| compound | space group | case | theory | remark | result |
|---|---|---|---|---|---|
| ScNb2Zn | P4/mmm | - | PET-OMat-S (machine-learned potential) | doubtful: the cell is unstable against strain in DFT | second-order elastic constant C44 59.94 GPa; VRH Poisson's ratio 0.364 |
| PbTe3 | P4/mmm | - | DFT-HSE06 | - | K0 48 GPa |
| ordered Cd0.6Hg0.4S | R3m | -3% uniaxial strain along [0001], other dimensions held | DFT-PBEsol | - | theoretical band gap 0.2 eV |
| Na2CuSbS4 | I-42m | - | DFT-PBEsol | - | lowest zone-center optical phonon frequency (negative if imaginary) 70.02 cm-1 |
| BaPt2Cu3 | P6/mmm | - | PET-OMat-S (machine-learned potential) | - | isotropic shear modulus μ (Hill approximation) 39.91 GPa; polycrystalline Young's modulus (Hill) 105.5 GPa; second-order elastic constant C11 128.5 GPa; second-order elastic constant C12 67.60 GPa; second-order elastic constant C13 81.25 GPa; second-order elastic constant C33 192.0 GPa |
| Pb5SSe2Te2 | I4mm | - | DFT-PBEsol | - | lowest zone-center optical phonon frequency (negative if imaginary) -51.51 cm-1 |
| Rb2MgICl3 | Immm | - | DFT-PBEsol | - | average ε∞ 2.785; long-wavelength refractive index n∞ averaged over polarisation directions 1.669 |
| GaCl2I | C2/m | at 4.5 GPa | r²SCAN+D3(BJ) | without LO-TO splitting | ω_max(Γ) 430 cm-1 |